{"compound": "SrAs₂P", "space_group": "C2/m", "method": "Boltzmann equation in r²SCAN+rVV10", "remark": "without scattering by electrons", "ratio of maximum to minimum directional lattice thermal conductivity at 300 K from the Boltzmann transport equation with the r2SCAN functional": 2.01, "lowest directional κL at 300 K (r2SCAN, phonon BTE) [W/(m·K)]": 2.06, "direction-averaged lattice thermal conductivity κL at 300 K from dispersion-corrected r2SCAN [W/(m·K)]": 3.08}
{"compound": "Au2Ga2Te3Se", "space_group": "C2", "system": "(11-1) surface", "method": "r2SCAN", "specific surface energy [J m-2]": 0.2}